DFT results

zinc-blende SiGe (space group No. 216)
functional: WC
remark: doubtful: it includes the strain energy of another functional's geometry
energy relative to the P4322 ordering: 6.718 meV atom⁻¹